First-principles data

ordered Sn0.5Ge0.5S0.25Se0.75, isolated sheet by rev-vdW-DF2 (remark: doubtful) -> valence band maximum below the vacuum level 4.27 eV
orthorhombic Al2Mo3Nb3 (Pmm2) by DFT (LDA) -> average DOS within approximately ±0.2 eV of the Fermi level 0.879 states/eV per atom
VNb2CN2 (C2) by rSCAN (remark: doubtful: it includes the strain energy of another functional's geometry) -> ΔHf -0.99 eV/atom
rhombohedral GeSc2S2Te2 (R3m) by DFT (r2SCAN) -> computed bandgap energy 0.00 eV
rhombohedral ordered InGa0.5Al0.5Se3 (R3), +3% strain applied along the [0001] axis by DFT-PBEsol (remark: doubtful) -> average DOS within approximately ±0.2 eV of the Fermi level 0.023 states/eV per atom
monoclinic ordered W0.25Mo0.75 (P2/m), ε_biax = +0.75% in the (001) plane by SevenNet-l3i5 (machine-learned potential) -> strain energy 1.309 meV per atom, mean biaxial stress (tension positive) 1.705 GPa
tetragonal CuPbSe2 (P4/mmm) by PW91 -> computed bandgap energy 0.00 eV
monoclinic NiCo2Ir (P21/m) by PET-OMat-S (machine-learned potential) (remark: without LO-TO splitting) -> highest optical phonon frequency at Γ 262 cm-1
orthorhombic Cr2LuLiO6 (Pmn21) by PBE+U -> maximum spin magnetic moment on a single atom 2.200 μB
tetragonal Ni3Pd3FeMn (P4mm), ε_biax = -1.5% in the (001) plane, all other strains zero by DFT (LDA) -> magnetization M 1.13 μB per atom
orthorhombic Zn2Hg3Pb3Se8 (Cmm2) by DFT (LDA) -> hole conductivity effective mass (directional harmonic mean) 0.597 m_0
tetragonal MoTaN2 (P4/mmm) by DFT-PBEsol -> volume per atom 10.2 Å^3/atom